## GaN, manganese-for-gallium substitution complexed with a scandium-for-gallium substitution (MnGa–ScGa), charge +2, spin 1, about Cs symmetry, nucleus: Ga with 4 N at 1.92 to 2.04 Å, 3.18 Å from the atom with the most spin, mean of 2 alike
DD-PBE0 on HSE06 geometries results
remark: the isotropic part lacks core polarization
⁶⁹Ga isotropic hyperfine coupling: 23.7 MHz
dipolar hyperfine coupling T(⁶⁹Ga) (A∥ = A_iso + 2T): 2.14 MHz